Formula; Space group; System; Theory; Remark; Formation energy [eV]
In6Ga2P3As5; P1; neutral Ga vacancy (next to 1 As and 3 P), 32-atom cell, from the pure elements; PET-OMat-S+D3(BJ) (machine-learned potential); -; 3.64
Al2AgTi; No. 123; neutral antisite titanium on the silver sublattice, pure-element reservoirs, 32-atom supercell; DFT (PBEsol); -; 0.05
Sn3Zn5Sr2; No. 99; neutral strontium vacancy (next to 4 Sn and 12 Zn), pure-element reservoirs, 30-atom supercell; DFT (PBEsol); -; 3.13
Pt2Sn2S7Te; No. 8; neutral sulfur vacancy (site 5 of 5), pure-element reservoirs, 24-atom supercell; vdW-DF-C09; doubtful: it includes the strain energy of another functional's geometry; 2.46
MgCo; Fd-3m; neutral Co vacancy (site 1 of 2), 24-atom cell, Co-rich; DFT (PBEsol); -; 1.80
ZnMg11Ba; No. 2; neutral antisite zinc on the magnesium sublattice (next to 2 Ba, 9 Mg and 1 Zn), pure-element reservoirs, 26-atom supercell; vdW-DF-cx; doubtful: it includes the strain energy of another functional's geometry; 0.08
Al3Ru6Nb2Ti; No. 139; neutral ruthenium vacancy (next to 4 Al and 4 Nb), pure-element reservoirs, 24-atom supercell; hybrid DFT (HSE06); doubtful: it includes the strain energy of another functional's geometry; 2.96
AgPdPtB; No. 160; neutral platinum vacancy, pure-element reservoirs, 28-atom supercell; PET-MAD-S 1.6 (machine-learned potential); -; 1.48
Ba2In2O5; C2/c; neutral Ba vacancy (site 2 of 2), 36-atom cell, from the pure elements; hybrid DFT (HSE06); doubtful: it includes the strain energy of another functional's geometry; 8.93
GeSi3C3Sn; No. 5; neutral antisite tin on the silicon sublattice (next to 2 C), pure-element reservoirs, 32-atom supercell; DFT (PBEsol); -; 2.10
ZnCo4Si3; No. 146; neutral silicon vacancy, pure-element reservoirs, 32-atom supercell; hybrid DFT (HSE06); doubtful: it includes the strain energy of another functional's geometry; 2.30
Al3MnV12; No. 47; neutral vanadium vacancy (site 1 of 5), pure-element reservoirs, 32-atom supercell; hybrid DFT (HSE06); doubtful: it includes the strain energy of another functional's geometry; 3.09
Al12Sr; No. 139; neutral strontium vacancy, 52-atom cell, Al-rich growth conditions; DFT (LDA); doubtful: it includes the strain energy of another functional's geometry; 1.85
Pd3PtSe8; No. 12; neutral palladium vacancy (site 1 of 2), pure-element reservoirs, 36-atom supercell; hybrid DFT (HSE06); doubtful: it includes the strain energy of another functional's geometry; 2.42
Zr3Hf; No. 25; neutral interstitial carbon, 32-atom cell, Zr-rich growth conditions; SevenNet-l3i5 (machine-learned potential); -; -2.30
C15b Ni4PrMg; -; neutral magnesium vacancy, pure-element reservoirs, 24-atom supercell; DFT (PBEsol); -; 1.20